{"formula": "pristine (10-10) facet of β-phase Si3N4", "case": "surface Si atom (bonded to 3 N, and to S of the adsorbate; 0.2 Å above the adsorbate-free surface's top heavy atom) beside intact adsorbed H2S, 0.76 nm⁻² coverage", "xc": "r2SCAN on r2SCAN+rVV10 geometries", "Bader charge of Si (ground state) [e]": 3.00, "Bader charge of Si (with the core hole, counting its charge) [e]": 2.81}
{"formula": "clean (010) face of orthorhombic NiSi (Pnma, shortest axis b)", "case": "surface Si atom (bonded to 4 Ni and Si, and to N of the adsorbate; level with the adsorbate-free surface's top heavy atom; one of 3 alike) beside intact adsorbed W(NtBu)2(NMe2)2, 0.44 nm⁻² coverage", "xc": "r2SCAN on r2SCAN+rVV10 geometries", "remark": "the thin slab distorts; the surface is metastable, as it has a lower form; partly dissociated, with a bond stretched by over 18%", "Bader charge of Si (ground state) [e]": 0.86, "Bader charge of Si (with the core hole, counting its charge) [e]": 0.11, "range of the initial-state Si 2p3/2 shifts over the like atoms (highest less lowest) [eV]": 0.10}
{"formula": "4H-silicon carbide", "sg": "P63mc, #186", "case": "Cl–vacancy defect pair (Cl_C–Vac_C), polytype 4H, defect charge +3, on two C sites with C–Si distances of 1.89 Å (×4) and 1.88–1.90 Å (×4), respectively", "xc": "r2SCAN meta-GGA", "remark": "the vacancy's electrons may be shared out unevenly", "Bader charge of Si (mean over 2 atoms 3.4 Å from the defect's centre, the higher in value of 2 sorts there) [e]": 2.72, "Bader charge of C (mean over 2 atoms 3.4 Å from the defect's centre) [e]": -2.66, "Bader charge of C (one atom 3.5 Å from the defect's centre) [e]": -2.72, "Bader charge of C (mean over 2 atoms 4.0 Å from the defect's centre) [e]": -2.69, "Bader charge of C (one atom 4.5 Å from the defect's centre) [e]": -2.68}
{"formula": "clean Si0.5Ge0.5(100)-p(2×2) with buckled dimers", "case": "surface Si atom (bonded to 3 Ge, and to Cl of the adsorbate; 0.5 Å below the adsorbate-free surface's top heavy atom) beside reacted SiCl4 (split into Cl3Si (on Ge) and Cl (on Si)), 0.82 nm⁻² coverage", "xc": "r2SCAN on r2SCAN+rVV10 geometries", "remark": "one random arrangement of the alloy; other products may be lower", "Bader charge of Si (ground state) [e]": 0.94, "Bader charge of Si (with the core hole, counting its charge) [e]": 0.12}